With TASK, we obtain for a missing As atom near the interface of Al2O3 on In0.5Ga0.5As(001) terminated by cations (In0.5Ga0.5As side of interface 2 between the lower cation-terminated In0.5Ga0.5As(001) surface and Al2O3, depth 7.9 Å, site bonded to 2 Ga and 2 In) (remark: one site in one model; a metastable level in HSE06; the same calculation in HSE06 missed its lab check) a transition level above valence band of In0.5Ga0.5As (+1/0) of 0.63 eV and a transition level above valence band of In0.5Ga0.5As (0/-1) of 0.60 eV.